First-principles data

1. HgTe [P63/mmc]: HSE06 hybrid DFT density of states within about 0.2 eV of the Fermi level 0.426 states/eV per atom, mean Fermi velocity 3.128 10⁵ m/s
2. WC [P63/mmc]: r2SCAN meta-GGA (remark: doubtful) mean Fermi velocity 3.670 10⁵ m/s
3. CaB2Se4 [I4/m], on the lattice of CaB2S4: HSE06 hybrid DFT calculated smallest direct gap 2.824 eV, hole mass (harmonic mean over directions) 0.615 m_e
4. Cu2CdGeS2Te2 [Ama2], +1.6% biaxial strain in the (100) plane: r2SCAN meta-GGA longest distance from Ge to its first shell of neighbours 2.620 Å, strain normal to the (100) plane -1.224 %
5. CdTiP2O8 [C2/m]: r2SCAN meta-GGA volume 12.1 Å³/atom
6. Ag4In2Sn [R-3m]: DFT (PBEsol) energy of formation 0.03 eV/atom
7. TiVMo2O6 [R3], +1% uniaxial strain along [0001]: HSE06 hybrid DFT (remark: doubtful) calculated band gap 0.00 eV
8. Mn3Fe2Ni2 [Imm2], at 15 GPa: DFT (PBEsol) (remark: doubtful) net moment 0.19 μB/atom
9. U2NiZnSn2 [P-6m2]: PBEsol+SOC density of states within about 0.2 eV of the Fermi level 1.702 states/eV per atom, largest spin moment on one atom 1.912 μB, largest orbital moment on one atom, in size 1.033 μB
10. Sr3Zn2Sn2 [Immm], +1.5% biaxial strain in the (001) plane: r2SCAN meta-GGA density of states within about 0.2 eV of the Fermi level 0.364 states/eV per atom, energy relative to the unstrained cell 3.058 meV/atom, mean in-plane stress, positive in tension 1.176 GPa
11. AuGaS2 [I-42d]: HSE06 hybrid DFT volume 21.2 Å³/atom
12. GaHfZr2N4 [P2/m]: r2SCAN meta-GGA energy of formation -1.35 eV/atom
13. CsBrF6 [R-3m]: DFT (PBEsol) elastic constant C33 19.02 GPa, elastic constant C44 5.19 GPa, Poisson's ratio (Hill average) 0.312, longitudinal speed of sound in a polycrystal 2.213 km/s, transverse speed of sound in a polycrystal 1.156 km/s, elastic Debye temperature 144.7 K
14. U4B3C5 [Pmm2], +2.4% uniaxial strain along [100]: PET-MAD-S 1.6 (machine-learned potential) volume 11.5 Å³/atom
15. Pb2Sn2HgS5 [Cm], +1% biaxial strain in the (001) plane: SCAN+rVV10 hole mass (harmonic mean over directions) 0.355 m_e
16. Bi2RuFeO6 [P4/mmm], at 20 GPa: r2SCAN meta-GGA change in volume -8.427 %